formula  symmetry  theory  result
rhombohedral BiInSe₂I  R3m, no. 160  r2SCAN with spin-orbit coupling  fraction of the CBM spin texture along a single axis (r2SCAN) 50 %; r²SCAN spin-splitting energy ΔE at the CBM 319 meV; single-axis spin fraction at the valence band edge in r²SCAN 50 %; valence-band-edge spin splitting calculated with r²SCAN 66 meV; linear spin-splitting coefficient at the conduction band minimum (r2SCAN) 2.65 eV Å
hexagonal EuSn₂Cl₆  P6̄2m, no. 189  r2SCAN+rVV10  mass per unit volume 4.62 g cm⁻³; cohesive energy per atom 3.64 eV/atom; D(EF) 0.43 per eV per atom